First-principles data

- Y2Ag2SeSTe2 [Cm, #8]: MACE-MPA-0 (machine-learned potential) energy of mixing from YAgSeTe and YAgSTe in the R-3m structure 7.700 meV/atom